crystal  space group  case  method  result
In3Se4  R-3m  (0001) facet  rev-vdW-DF2  workfunction 5.35 eV
CsSmCdSe3  Cmcm  -  r²SCAN+rVV10  rigidity modulus 17 GPa; E-modulus 42 GPa